## Zn3Se2Te [I-4m2]
SCAN results
orientationally averaged effective hole mass (harmonic average): 0.251 m_0